{"compound": "palladous nitrate", "space_group": "P21/c, monoclinic", "method": "r²SCAN+rVV10", "density [g/cm³]": 3.63, "energy above competing phases [meV/atom]": -32, "cohesive energy [eV/atom]": 3.81}
{"compound": "L12 trinickel silicide", "method": "RPA on RPBE's orbitals, for r²SCAN's lowest face", "surface energy by the RPA [J/m²]": 2.33}
{"compound": "barium lead uranium oxide (Ba2PbUO6)", "space_group": "R-3, rhombohedral", "method": "r²SCAN+rVV10", "formation energy [eV/atom]": -2.95}
{"compound": "SnGe2O6", "space_group": "Pbcn, orthorhombic", "method": "r²SCAN+rVV10", "calculated least direct gap [eV]": 2.60}